Task: estimate the PBEsol result for ZrGeSi2O8 (I-4, No. 82) (under biaxial strain of -0.75% in the (001) plane).
Answer: energy relative to the unstrained cell 1.589 meV/atom and mean in-plane stress, positive in tension -3.419 GPa

Q: What does PBE+U give for BaCoCrF7 (C2/c, No. 15)?
A: The net magnetic moment is 0.00 μB/atom.